The zirconium–scandium complex (Zr_Hf–Sc_Hf) in monoclinic hafnium oxide (P2_1/c) (charge +1, spin 1, about C1 symmetry, nucleus: Hf with 7 O at 2.04 to 2.24 Å, 2.16 Å from the atom with the most spin) was studied in HSE06 (remark: the isotropic part lacks core polarization), where its smallest-magnitude principal value of the ¹⁷⁷Hf hyperfine tensor equals -8.42 MHz, its principal component of A(¹⁷⁷Hf) with the second-largest magnitude equals -8.64 MHz and its ¹⁷⁷Hf A-tensor eigenvalue of largest magnitude equals -9.75 MHz.